formula; symmetry; functional; theoretical band gap [eV]
Ge3Sn5; Fmm2; DFT (LDA); 0.0